First-principles data

According to B3LYP-D4/C-PCM, the 1st intermediate of aq. Al-P cleavage by HCl (AlCl2(H2O)-PH2, cluster model for AlP) (3 further explicit waters, etchant at 1 mol/L, its parts already together, a path on which the metal first binds the new group; at this point: with the bond whole and no new group other than water on the metal) has a distance between the central Al and the leaving P of 2.549 Å.